Computed values

Task: estimate the r²SCAN+rVV10 result for trigonal SnHfS2Te2 [P-3m1] (under biaxial strain of -2% in the (0001) plane).
Answer: mean density of states in a window of roughly ±0.2 eV centred on E_F 0.194 states/eV per atom

Task: estimate the PBEsol result for rhombohedral Ge4Si3C [R3m] (under biaxial strain of +1.5% in the (11-20) plane).
Answer: mean density of states in a window of roughly ±0.2 eV centred on E_F 0.063 states/eV per atom, E_strain 5.035 meV atom⁻¹ and mean in-plane stress σ_∥ (positive = tensile) 2.858 GPa